First-principles data

With r2SCAN and r2SCAN+rVV10, we obtain for ClInK6Te4 (P63mc) an electronic permittivity of 3.94, an ionic permittivity of 3.89, a refractive index of 1.98, a birefringence of 0.022, a reflectance below the gap of 0.109 and an electronic polarisability of 51.7 Å³ per formula unit. Calculations on Ca3GeN3 (R-3) with DFT-r2SCAN yield an electronic permittivity of 5.89, an ionic permittivity of 7.88, a refractive index of 2.43, a birefringence of 0.254, a reflectance below the gap of 0.173 and an electronic polarisability of 16.7 Å³ per formula unit. With DFT-HSE06, we obtain for tribasic lead sulfate (H2O8Pb4S) an electronic permittivity of 3.89, a refractive index of 1.97, a birefringence of 0.122, a reflectance below the gap of 0.107 and an electronic polarisability of 26.6 Å³ per formula unit. When it is measured, the refractive index is 2.1 (powder). Calculations on PbFCl-type zirconium oxysulfide with DFT-r2SCAN yield an electronic permittivity of 9.23, an ionic permittivity of 12.6, a refractive index of 3.04, a birefringence of 0.085, a reflectance below the gap of 0.255 and an electronic polarisability of 7.23 Å³ per formula unit. Calculations on FeGa2S4 (I-42m) with r2SCAN and HSE06 yield an electronic permittivity of 5.52, an ionic permittivity of 2.68, a refractive index of 2.35, a birefringence of 0.025, a reflectance below the gap of 0.162 and an electronic polarisability of 21.1 Å³ per formula unit. Calculations on SrAg2GeS4 (I222) with DFT-r2SCAN yield an electronic permittivity of 6.08, an ionic permittivity of 6.88, a refractive index of 2.47, a birefringence of 0.246, a reflectance below the gap of 0.179 and an electronic polarisability of 27.2 Å³ per formula unit. With DFT-HSE06, we obtain for AgGaP2Se6 (P-31c) an electronic permittivity of 7.73, a refractive index of 2.78, a birefringence of 0.678, a reflectance below the gap of 0.222 and an electronic polarisability of 38.9 Å³ per formula unit. Calculations on sodium monophosphide (P212121) with DFT-HSE06 yield an electronic permittivity of 6.64, a refractive index of 2.58, a birefringence of 0.509, a reflectance below the gap of 0.194 and an electronic polarisability of 6.63 Å³ per formula unit. Calculations on AgO2Sc (P63/mmc) with DFT-r2SCAN yield an electronic permittivity of 5.38, an ionic permittivity of 6.83, a refractive index of 2.32, a birefringence of 0.092, a reflectance below the gap of 0.158 and an electronic polarisability of 7.81 Å³ per formula unit. With DFT-r2SCAN, we obtain for Y2GeMoO8 (I-4) an electronic permittivity of 4.36, an ionic permittivity of 11.3, a refractive index of 2.09, a birefringence of 0.080, a reflectance below the gap of 0.124 and an electronic polarisability of 18.1 Å³ per formula unit. Calculations on Ag2BaS2Se2Si (C2) with r2SCAN and r2SCAN+rVV10 yield an electronic permittivity of 6.17, an ionic permittivity of 5.53, a refractive index of 2.48, a birefringence of 0.185, a reflectance below the gap of 0.181 and an electronic polarisability of 29.3 Å³ per formula unit. With r2SCAN and r2SCAN+rVV10, we obtain for CdMg2Te5Zn2 (I-4m2) an electronic permittivity of 6.47, an ionic permittivity of 2.62, a refractive index of 2.54, a birefringence of 0.039, a reflectance below the gap of 0.190 and an electronic polarisability of 48.5 Å³ per formula unit. With DFT-r2SCAN, we obtain for CsNa2Cl3·2H2O (C2/c) an electronic permittivity of 2.39, an ionic permittivity of 3.48, a refractive index of 1.55, a birefringence of 0.031, a reflectance below the gap of 0.046 and an electronic polarisability of 15.8 Å³ per formula unit. Calculations on B3Ba3InO9 (R-3) with DFT-HSE06 yield an electronic permittivity of 3.12, a refractive index of 1.77, a birefringence of 0.017, a reflectance below the gap of 0.077 and an electronic polarisability of 21.9 Å³ per formula unit. Calculations on HP-bismuth oxide (P31c) with DFT-r2SCAN yield an electronic permittivity of 6.38, an ionic permittivity of 32.8, a refractive index of 2.53, a birefringence of 0.038, a reflectance below the gap of 0.187 and an electronic polarisability of 12.3 Å³ per formula unit. Experiment gives Bi2O3 (P21/c) a refractive index of 2.48 (at 580 nm). Calculations on RbNa3Li12Si4O16 (I4/m) with DFT-HSE06 yield an electronic permittivity of 2.50, a refractive index of 1.58, a birefringence of 0.006, a reflectance below the gap of 0.051 and an electronic polarisability of 29.5 Å³ per formula unit. With DFT-HSE06, we obtain for CsGaH4 (Pnma) an electronic permittivity of 2.57, a refractive index of 1.60, a birefringence of 0.016, a reflectance below the gap of 0.054 and an electronic polarisability of 9.49 Å³ per formula unit. With DFT-HSE06, we obtain for KTbGeS4 (P21) an electronic permittivity of 4.42, a refractive index of 2.10, a birefringence of 0.274, a reflectance below the gap of 0.126 and an electronic polarisability of 22.1 Å³ per formula unit. With DFT-HSE06, we obtain for inverse spinel nickel aluminate (P4122) an electronic permittivity of 3.35, a refractive index of 1.83, a birefringence of 0.000, a reflectance below the gap of 0.086 and an electronic polarisability of 6.81 Å³ per formula unit. In experiments on NiAl2O4 (Fd-3m), the refractive index is 1.875 (at 589 nm). With DFT-r2SCAN, we obtain for HfO8P2Sr (C2/c) an electronic permittivity of 2.83, an ionic permittivity of 6.24, a refractive index of 1.68, a birefringence of 0.033, a reflectance below the gap of 0.065 and an electronic polarisability of 15.1 Å³ per formula unit. Calculations on CaCs2H4 (I4/mmm) with DFT-HSE06 yield an electronic permittivity of 2.99, a refractive index of 1.73, a birefringence of 0.015, a reflectance below the gap of 0.071 and an electronic polarisability of 15.6 Å³ per formula unit. With DFT-r2SCAN, we obtain for As2BaO8Pt (C2/m) an electronic permittivity of 3.80, an ionic permittivity of 6.56, a refractive index of 1.95, a birefringence of 0.117, a reflectance below the gap of 0.104 and an electronic polarisability of 20.1 Å³ per formula unit. With r2SCAN+rVV10 and HSE06, we obtain for chromium sulfide bromide (Pmmn) an electronic permittivity of 6.40, an ionic permittivity of 2.70, a refractive index of 2.53, a birefringence of 0.697, a reflectance below the gap of 0.188 and an electronic polarisability of 10.2 Å³ per formula unit. With DFT-r2SCAN, we obtain for O8S2SrZn (R-3) an electronic permittivity of 2.83, an ionic permittivity of 6.66, a refractive index of 1.68, a birefringence of 0.019, a reflectance below the gap of 0.065 and an electronic polarisability of 12.7 Å³ per formula unit.